r2SCAN+rVV10 run on PdS₂Br₆ in P1̄, triclinic finished: formation energy = -0.16 eV per atom
r2SCAN+rVV10 run on MnRh2Se4 in Cm finished: formation energy = -0.59 eV per atom
r2SCAN+rVV10 run on Be2SiF8 in P-3m1 finished: formation energy = -3.27 eV per atom
r2SCAN meta-GGA run on Pa₂YBa₂CsO₉ in P3̄m1, trigonal finished: formation energy = -3.52 eV per atom
r2SCAN meta-GGA run on GaMgY in P6̄2m, hexagonal finished: formation energy = -0.58 eV per atom
DFT (PBE) run on ZrAlF₇ in Imma, orthorhombic finished: formation energy = -3.56 eV per atom
r2SCAN+rVV10 run on CrLa₃As₅ in P6₃/mcm, hexagonal finished: formation energy = -1.26 eV per atom
r2SCAN meta-GGA run on MgCuRbS₂ in I4̄m2, tetragonal finished: formation energy = -1.20 eV per atom
DFT (PBE) run on half-Heusler PtYSb finished: formation energy = -1.22 eV per atom
r2SCAN meta-GGA run on SnHfMg in P6₃/mmc, hexagonal finished: formation energy = -0.14 eV per atom
r2SCAN+U run on TiCoLi₄O₆ in C2, monoclinic finished: formation energy = -2.26 eV per atom
r2SCAN+rVV10 run on β-ZrNCl finished: formation energy = -2.19 eV per atom